Q: What does PBEsol (partly with r²SCAN force constants) + T-matrix and Boltzmann transport give for Cl on O's site in alpha-Al2O3 (R-3c) (charge +1, no free-carrier scattering, 1e20 defects/cm³, averaged over directions) (remark: the same calculation in r2SCAN missed its lab check on dopants that give free carriers; the defect's scattering is probably a little low)?
A: The LTC at 300 K with a 20 nm boundary MFP is 11.1 W/m·K, the LTC at 300 K with a 100 nm boundary MFP is 17.9 W/m·K and the LTC at 300 K with a 1000 nm boundary MFP is 26.4 W/m·K.

Task: estimate the RPBE//rev-vdW-DF2 result for the conversion of RhCl(CO)₂* + Al* to Rh(CO)₂* + AlCl* over RhAl(110) with a mixed Al–Rh termination (remark: close to its periodic image, so may depend on the cell's size).
Answer: activation barrier with respect to the separately adsorbed reactants 0.23 eV

Task: estimate the RPBE//r²SCAN+rVV10 result for the etch step (*Si)SiH2(OH) + H(g) → *Si• + SiH3(OH)(g) (H• breaking the last Si-Si back bond) on Si(111), with one H on each top Si atom (1.15 nm² cell) (remark: not checked against measurements; a state may be no true minimum).
Answer: ΔE_rxn from isolated reactants to adsorbed products (before desorption) -1.15 eV and desorption energy of the gas-phase product -0.17 eV

Task: estimate the PBEsol ΔSCF on r²SCAN+rVV10 geometries result for a surface Si atom (bonded to 4 Ni and Si, and to C of the adsorbate; level with the adsorbate-free surface's top heavy atom; one of 3 alike) beside intact adsorbed benzene on clean NiSi(010) (Pnma setting, b the shortest axis) (surface coverage 0.89 nm⁻²) (remark: its lab check passed, but had no case like this; the thin slab distorts; the surface is metastable, as it has a lower form).
Answer: Si 2p3/2 core-level binding energy relative to E_F (calibrated against one experimental peak) 99.76 eV and Si 2p3/2 BE shift from the substrate signal -0.01 eV

Q: What does transition-state theory on r²SCAN+rVV10 give for the etch step Cl2(g) → Cl (on 1 O) + Cl (on 1 Sn) (Cl2 breaking its Cl-Cl bond) on bare rutile SnO2(110) (1.29 nm² cell) (remark: not checked against measurements; sensitive to the slab's thickness)?
A: The log10(k/s⁻¹) for barrier crossing from the adsorbed state at 25 °C is 10.4, the log10(k/s⁻¹) for barrier crossing from the adsorbed state at 250 °C is 11.2 and the log10(k/s⁻¹) for barrier crossing from the adsorbed state at 600 °C is 11.6.

Task: estimate the r2SCAN result for an In atom (bonded to 7 O; to 6 O without the defect; 2.79 Å from the defect) at interstitial H (charge -1; as a hydroxyl; nearest metals In at 2.4 Å, In at 2.5 Å, In at 2.6 Å, In at 2.8 Å and In at 3.1 Å) in amorphous In₂O₃ (a-In₂O₃) (remark: such values missed their lab check, which had only other elements; a learned potential made the glass; the structure isn't a minimum in HSE06; metals trap two of the electrons, and in HSE06 such forms are almost never as stable as charge +1; includes a lasting rearrangement of the glass; the sign means little, as η is near 1).
Answer: ¹¹⁵In C_Q 100 MHz and η_Q 0.99

Task: estimate the r²SCAN+rVV10 result for a shorted metal-ferroelectric-metal structure of Pca2_1 ZrO₂(001) with N-terminated VN(111) as top and bottom electrodes (thickness: 8 cation planes, electrodes: VN (B1) strained to the film, model: abrupt single-domain, P reference: cubic fluorite) (remark: not checked against measurements; the electrode is strained by up to 5.0%; an electrode reconstructed).
Answer: bulk-normalized out-of-plane polarization at the film's midplane 116 %

Q: What does r²SCAN ΔSCF on r²SCAN+rVV10 geometries give for a Cl atom (in AlClH2N; bonded to Al; accepting 2 H bonds from N) of the adsorbed product of the step N-AlMeCl* + NH3 → N-AlCl(NH2)* + CH4 (earlier: AlMe2Cl monomer binds at N-H and loses Me as CH4) on AlN(10-10), with one NH2 on each top Al and one H on each top N (coverage 1.08 per nm²) (remark: its lab check passed, but had no case like this; the product may have lower forms)?
A: The E_B(Cl 2p3/2) (adsorbate-free surface E_vac = 0, calibrated to one experimental line) is 203.37 eV.

Task: estimate the r2SCAN result for oxygen vacancy near the a-HfO₂/a-In₃GaZn₂O₈ interface (0.5 Å deep in a-In₃GaZn₂O₈ from interface 1, bonded to 1 Ga, 1 Hf and 1 Zn, for E_F at the valence band edge of a-In₃GaZn₂O₈ and O₂ molecules as the reservoir) (remark: one site in one model; not checked against measurements).
Answer: E_form(q = +1) 3.48 eV and E_form(q = 0) 3.79 eV

Q: What does PBEsol give for the band of the Si-H stretch of SiH bonded to two Ge and Si (one mode per cell) at the reacting site after the step GeH4(g) → GeH3* + H* (at the two atoms of one dimer (bare Si and bare Si)) on clean Si0.5Ge0.5(001)-2×1 (slab model with a cell area of 2.5 nm²) (remark: not checked against measurements; the product may have lower forms)?
A: The out-of-plane IR intensity per cell is 15 km/mol.

Task: estimate the HSE06 result for wurtzite AlN with La on 33.3% of the cation sites (stress-free, one quasi-random Al32La16N48 cell, single domain) (remark: not checked against measurements).
Answer: C11 201 GPa, C12 109 GPa, C13 101 GPa, C33 235 GPa and C44 45 GPa

Task: estimate the DD-RSH-CAM result for Mg on Dy's site in Dy2O3 (Ia-3) (on the 8a site with 6 O neighbours at a mean 2.28 Å) (remark: a further charge may be stable; this method missed its lab check).
Answer: maximum stable charge state 3 e and minimum stable charge state -1 e